Computed values

Crystal, Symmetry, Theory, Modulus of elasticity in shear [GPa], Young's modulus [GPa], Poisson's ratio, Theoretical density [g/cm³], Bulk modulus (K) [GPa], Universal anisotropy index (5G_V/GR + KV/KR − 6)
Mn2NiN, P63/mmc, r2SCAN, 87.8, 221, 0.26, 7.01, 152, 0.04
tetragonal MoZn, I4/mmm, r2SCAN, 56.0, 152, 0.36, 9.03, 176, 5.8
monoclinic BaCr(PO4)2, C2/m, r2SCAN+U, 46.7, 116, 0.24, 3.97, 64.3, 0.69
monoclinic Zr3Co2Si4, C2/m, r2SCAN, 102, 253, 0.24, 6.06, 163, 0.26
monoclinic TaNb2Se4, C2/m, r2SCAN, 58.6, 145, 0.24, 8.04, 92.5, 0.37
AuGeSb, C2, r2SCAN+rVV10, 31.8, 82.2, 0.29, 8.91, 50.9, 4.1
orthorhombic Mg8Ga3Ge2, Cmmm, r2SCAN, 32.8, 81.1, 0.24, 3.35, 51.1, 0.15
tetragonal Ag5ZnIn, P4/mmm, r2SCAN, 17.8, 50.0, 0.40, 9.26, 86.5, 1.3
trigonal Mg2HfRh3, P-3m1, r2SCAN, 75.4, 195, 0.29, 9.58, 155, 0.01
MgHfBi, P4/nmm, r2SCAN, 39.0, 98.5, 0.26, 9.54, 69.5, 0.42
tetragonal Ti2IrSi2, P4/mbm, r2SCAN, 127, 313, 0.23, 7.84, 190, 0.14
tetragonal Ca2Au4InAl3, P-4m2, r2SCAN, 24.5, 67.0, 0.37, 8.41, 84.2, 0.16